Simulation summary

At the r²SCAN level, the (10-12) ScCuSn surface [No. 186] (remark: on the Cu side of (10−12), nearest to Cu) shows an adsorption energy ΔE_ads of CH4 dissociated into neighboring fragments, calculated with r2SCAN of -0.84 eV.

According to r²SCAN, the (11-21) surface of Dy3Ni2IrZn3 [P-62m] (remark: on the IrZn side of (11−21), nearest to Ir) has an adsorption energy ΔE_ads of CH4 dissociated into neighboring fragments, calculated with r2SCAN of 0.00 eV.

According to r²SCAN, the (10-12) LaCuPb surface [No. 186] (remark: on the Cu side of (10−12), nearest to Cu) has an adsorption energy ΔE_ads of CH4 dissociated into neighboring fragments, calculated with r2SCAN of -0.40 eV.

At the r²SCAN level, the (010) NdNi2Sb2 surface [No. 62] (remark: on (010), C next to Ni, H to Nd and Ni) shows an adsorption energy ΔE_ads of CH4 dissociated into neighboring fragments, calculated with r2SCAN of 0.61 eV.

According to r²SCAN, the (010) surface of YPd [Cmcm] (remark: on (010), nearest to Pd and Y) has an adsorption energy ΔE_ads of CH4 dissociated into neighboring fragments, calculated with r2SCAN of -0.32 eV.

According to r²SCAN, the (10-1) Ni2IrZn2 surface [No. 12] (remark: on (10−1), C next to Ni and Zn, H to Ir and Ni) has an adsorption energy ΔE_ads of CH4 dissociated into neighboring fragments, calculated with r2SCAN of 0.63 eV.

According to r²SCAN, the (001) UPt3Ge surface [No. 99] (remark: on the U side of (001), nearest to Pt and U) has an adsorption energy ΔE_ads of CH4 dissociated into neighboring fragments, calculated with r2SCAN of 0.21 eV.

At the r²SCAN level, the (101) surface of TmNi2P2 [Pnma] (remark: on the Tm side of (101), C next to Tm, H to P and Tm) shows an adsorption energy ΔE_ads of CH4 dissociated into neighboring fragments, calculated with r2SCAN of 0.25 eV.